Computed values

Calculations on TiLiCsO3 (space group Cmcm) with r2SCAN+SOC yield a spin-orbit-induced spin splitting in the valence band of 0.00 meV, a linear-in-k valence-band spin-splitting parameter of 0.00 eV Å, a spin-splitting energy ΔE (CB) of 0.00 meV and a spin-splitting strength α in the conduction band of 0.00 eV Å.
Calculations on C18H16N6 (space group P21/c) with r2SCAN+SOC yield a spin-orbit-induced spin splitting in the valence band of 0.00 meV, a linear-in-k valence-band spin-splitting parameter of 0.00 eV Å, a spin-splitting energy ΔE (CB) of 0.00 meV and a spin-splitting strength α in the conduction band of 0.00 eV Å.
Calculations on C12H12F5NO4Ti (space group P-1) with r2SCAN+SOC yield a spin-orbit-induced spin splitting in the valence band of 0.00 meV, a linear-in-k valence-band spin-splitting parameter of 0.00 eV Å, a spin-splitting energy ΔE (CB) of 0.00 meV and a spin-splitting strength α in the conduction band of 0.00 eV Å.
Calculations on NpInLi2O6 (space group R3) with r2SCAN+SOC yield a spin-orbit-induced spin splitting in the valence band of 28 meV, a linear-in-k valence-band spin-splitting parameter of 0.14 eV Å and a spin-splitting energy ΔE (CB) of 25 meV.
Calculations on CdCs2GeCl6 (space group Fm-3m) with r2SCAN+SOC yield a spin-orbit-induced spin splitting in the valence band of 0.00 meV, a linear-in-k valence-band spin-splitting parameter of 0.00 eV Å, a spin-splitting energy ΔE (CB) of 0.00 meV and a spin-splitting strength α in the conduction band of 0.00 eV Å.
With r2SCAN+SOC, we obtain for LiK2AsBr6 (space group R-3) a spin-orbit-induced spin splitting in the valence band of 0.00 meV, a linear-in-k valence-band spin-splitting parameter of 0.00 eV Å, a spin-splitting energy ΔE (CB) of 0.00 meV and a spin-splitting strength α in the conduction band of 0.00 eV Å.
With r2SCAN+SOC, we obtain for Mo2Ca5N7 (space group P-1) a spin-orbit-induced spin splitting in the valence band of 0.00 meV, a linear-in-k valence-band spin-splitting parameter of 0.00 eV Å, a spin-splitting energy ΔE (CB) of 0.00 meV and a spin-splitting strength α in the conduction band of 0.00 eV Å.
With r2SCAN+SOC, we obtain for MoVCsO6 (space group P3) a spin-orbit-induced spin splitting in the valence band of 0.00 meV and a spin-splitting energy ΔE (CB) of 0.00 meV.
With r2SCAN+SOC, we obtain for C8H10N4O5 (space group P-1) a spin-orbit-induced spin splitting in the valence band of 0.00 meV, a linear-in-k valence-band spin-splitting parameter of 0.00 eV Å, a spin-splitting energy ΔE (CB) of 0.00 meV and a spin-splitting strength α in the conduction band of 0.00 eV Å.
Calculations on LiMgIrH6 (space group P-43m) with r2SCAN+SOC yield a spin-orbit-induced spin splitting in the valence band of 53 meV, a Δ_SO (conduction band) of 0.002 eV and a spin-splitting energy ΔE (CB) of 0.00 meV.
Calculations on C36H26S4 (space group P-1) with r2SCAN+SOC yield a spin-orbit-induced spin splitting in the valence band of 0.00 meV, a linear-in-k valence-band spin-splitting parameter of 0.00 eV Å, a spin-splitting energy ΔE (CB) of 0.00 meV and a spin-splitting strength α in the conduction band of 0.00 eV Å.
With r2SCAN+SOC, we obtain for Nb2Ti2LaNa3O12 (space group C2) a spin-orbit-induced spin splitting in the valence band of 2 meV and a spin-splitting energy ΔE (CB) of 0.00 meV.
With r2SCAN+SOC, we obtain for C32H16Cl2N8Sn (space group P-1) a spin-orbit-induced spin splitting in the valence band of 0.00 meV, a linear-in-k valence-band spin-splitting parameter of 0.00 eV Å, a spin-splitting energy ΔE (CB) of 0.00 meV and a spin-splitting strength α in the conduction band of 0.00 eV Å.
Calculations on C17H12FN3OS2 (space group P-1) with r2SCAN+SOC yield a spin-orbit-induced spin splitting in the valence band of 0.00 meV, a linear-in-k valence-band spin-splitting parameter of 0.00 eV Å, a spin-splitting energy ΔE (CB) of 0.00 meV and a spin-splitting strength α in the conduction band of 0.00 eV Å.
With r2SCAN+SOC, we obtain for GaNa3K2Br6 (space group C2/m) a spin-orbit-induced spin splitting in the valence band of 0.00 meV, a linear-in-k valence-band spin-splitting parameter of 0.00 eV Å, a spin-splitting energy ΔE (CB) of 0.00 meV and a spin-splitting strength α in the conduction band of 0.00 eV Å.
With r2SCAN+SOC, we obtain for lutetium pyrogermanate (space group P-1) a spin-orbit-induced spin splitting in the valence band of 0.00 meV, a linear-in-k valence-band spin-splitting parameter of 0.00 eV Å, a spin-splitting energy ΔE (CB) of 0.00 meV and a spin-splitting strength α in the conduction band of 0.00 eV Å.